First-principles data

formula; symmetry; case; method; remark; result
HfTaCS; P-6m2; -; HISS; -; theoretical band gap 0.0 eV
AgCu2Sn; Ama2; -; DFT (r2SCAN); -; resistivity at 300 K 11 μΩ cm
β-molybdenum digermanide; I4/mmm; uniaxial strain ∥ [100]: -3.6%; hybrid DFT (HSE06); without LO-TO splitting; top optical phonon 279 cm⁻¹
ReAg8; I4/mmm; -; r2SCAN+rVV10; -; "density of states within about 0.2 eV of the Fermi level 0.439 states/eV per atom; spin polarisation near the Fermi level -42.58 %; largest spin moment on one atom 2.546 μB"
Na2YSbTe4; P2/m; -; PET-OMat-S (machine-learned potential); -; volume 32 Å³ per atom
Mg4Hg2Te3S3; P1; -; DFT (r2SCAN); -; volume 29 Å³ per atom
VGaF6; R-3; (0001) in-plane biaxial strain of +2.25%; DFT (LDA); doubtful: it relaxed to a cell whose proportions differ from the given one's by over 8%; net moment 0.2 μB per atom
CsTlCuAgBr3Cl; P1; -; hybrid DFT (HSE06); -; volume 38 Å³ per atom
IrRhCdPb; F-43m; -; PET-OMat-S (machine-learned potential); -; "elastic constant C11 119.6 GPa; elastic constant C12 137.9 GPa; elastic constant C44 52.39 GPa"
CuPS3; P42/mnm; -; DFT-PBEsol; without LO-TO splitting; top optical phonon 563 cm⁻¹
Sr2MgSe3; Immm; -; DFT-PBEsol; -; "longitudinal speed of sound in a polycrystal 4.406 km/s; transverse speed of sound in a polycrystal 2.529 km/s; elastic Debye temperature 279.6 K"
ordered Al0.5In0.25Ga0.25; P4/mmm; -; SevenNet-l3i5 (machine-learned potential); -; volume 20 Å³ per atom
ordered Cs0.25Rb0.75Sr0.5Ca0.5As; Fmm2; -; evGW@r2SCAN; -; theoretical band gap 2.3 eV
Mg2Y2LuIn; P-3m1; -; DFT (LDA); -; "density of states within about 0.4 eV of the Fermi level 0.800 states/eV per atom; energy of mixing from Mg2Y3In and Mg2Lu3In in the P-3m1 structure -4.674 meV/atom"
Al2C3N6; R-3c; -; SevenNet-l3i5 (machine-learned potential); -; energy of formation -0.5 eV per atom
SrPt3Ga2; P6/mmm; -; optB88-vdW; -; volume 19 Å³ per atom
Ti4ZnInP2; P-6m2; -; SOGGA; -; volume 17 Å³ per atom
MgFe2O3; Immm; -; TM; -; "density of states within about 0.4 eV of the Fermi level 0.427 states/eV per atom; spin polarisation near the Fermi level -93.80 %; largest spin moment on one atom 3.599 μB"
AgBS2; I-42d; (001) in-plane biaxial strain of -1%; PBEsol on HSE06 bands + spin-orbit coupling; -; "electron mobility at 300 K (mean over directions) 288.3 cm²/(V s); electron mobility at 300 K (in the strained plane, on average) 273.6 cm²/(V s); electron mobility at 300 K (normal to the strained plane) 317.7 cm²/(V s); hole mobility at 300 K (mean over directions) 48.28 cm²/(V s); hole mobility at 300 K (in the strained plane, on average) 56.10 cm²/(V s); hole mobility at 300 K (normal to the strained plane) 32.65 cm²/(V s)"
Ba2CuAu; P63/mmc; -; DFT (r2SCAN); -; lowest optical phonon at the zone centre (negative if imaginary) 10.58 cm⁻¹
L10 manganese aluminum; -; uniaxial strain ∥ [100]: -0.5%; hybrid DFT (HSE06); doubtful; volume 15 Å³ per atom
Mg3BiI3; Pm; -; HSE12s; -; theoretical band gap 1.6 eV
Cd3SnSe4; I-42m; -; HSEsol; doubtful: the cell is unstable against strain in DFT; "elastic constant C11 58.15 GPa; elastic constant C12 45.91 GPa; elastic constant C13 45.38 GPa; elastic constant C33 57.40 GPa; elastic constant C44 -14.62 GPa"
BaLi2AlS4; I222; -; r2SCAN+SOC; -; volume 22 Å³ per atom